Calculated properties

C6H7NBrCl (#29) by r²SCAN+rVV10 → rigidity modulus 6 GPa, elastic modulus 15 GPa
Cu2CdSiSe3S (#31) by r2SCAN → rigidity modulus 27 GPa, elastic modulus 72 GPa
Hf3HgC (#63) by r2SCAN → rigidity modulus 94 GPa, elastic modulus 234 GPa
Nb5N6 (#193) by r2SCAN → rigidity modulus 165 GPa, elastic modulus 416 GPa
Ga4As3N (#215) by r²SCAN+rVV10 → rigidity modulus 52 GPa, elastic modulus 131 GPa
Sc3MnC4 (#71) by r2SCAN → rigidity modulus 133 GPa, elastic modulus 315 GPa
Cu2ZnSiTe2S2 (#5) by r²SCAN+rVV10 → rigidity modulus 32 GPa, elastic modulus 84 GPa
Nd2Ni2Rh (Cmce) by r2SCAN → rigidity modulus 24 GPa, elastic modulus 67 GPa
Ti2VPd (#123) by r2SCAN → rigidity modulus 53 GPa, elastic modulus 141 GPa
AgCdInS3 (#21) by r²SCAN+rVV10 → rigidity modulus 15 GPa, elastic modulus 41 GPa
Bi16AuSc15S48 (#146) by r2SCAN → rigidity modulus 25 GPa, elastic modulus 67 GPa
NbGaSi (#43) by r2SCAN → rigidity modulus 108 GPa, elastic modulus 264 GPa
InZr6N4 (#63) by r2SCAN → rigidity modulus 95 GPa, elastic modulus 243 GPa
W2OsAl2 (#139) by r2SCAN → rigidity modulus 96 GPa, elastic modulus 253 GPa
Ca4CeN4 (#12) by r2SCAN → rigidity modulus 46 GPa, elastic modulus 117 GPa
AgCu3Al4Te8 (#1) by r²SCAN+rVV10 → rigidity modulus 24 GPa, elastic modulus 63 GPa
Th2Zr3Ge4 (#62) by r2SCAN → rigidity modulus 70 GPa, elastic modulus 175 GPa
wurtz-kesterite Li2ZnSnSe4 by r²SCAN+rVV10 → rigidity modulus 16 GPa, elastic modulus 42 GPa
Ge7OsTe16 (#82) by r²SCAN+rVV10 → rigidity modulus 13 GPa, elastic modulus 32 GPa
CsHg2Br5 (#11) by r²SCAN+rVV10 → rigidity modulus 6 GPa, elastic modulus 17 GPa
TaCoB2 (#62) by r2SCAN → rigidity modulus 194 GPa, elastic modulus 483 GPa
In3AsSe6 (#2) by r²SCAN+rVV10 → rigidity modulus 11 GPa, elastic modulus 28 GPa
Y2AsO (#166) by r2SCAN → rigidity modulus 59 GPa, elastic modulus 149 GPa
Sr9Sn3N2 (P-3m1) by r²SCAN+rVV10 → rigidity modulus 25 GPa, elastic modulus 61 GPa
NaGaP (#12) by r²SCAN+rVV10 → rigidity modulus 33 GPa, elastic modulus 81 GPa
ZrNbN2 (#123) by r²SCAN+rVV10 → rigidity modulus 155 GPa, elastic modulus 396 GPa
Bi7CrSi8O28 (P1) by r2SCAN → rigidity modulus 43 GPa, elastic modulus 111 GPa
Bi4Sb3Te (#6) by r²SCAN+rVV10 → rigidity modulus 15 GPa, elastic modulus 39 GPa
W2Mo3Si3 (#72) by r2SCAN → rigidity modulus 135 GPa, elastic modulus 346 GPa
Ti2NbC3 (#164) by r2SCAN → rigidity modulus 207 GPa, elastic modulus 499 GPa
AgHC2O2 (P21/c) by r²SCAN+rVV10 → rigidity modulus 14 GPa, elastic modulus 38 GPa
NiPtO2 (#166) by r²SCAN+U → rigidity modulus 85 GPa, elastic modulus 223 GPa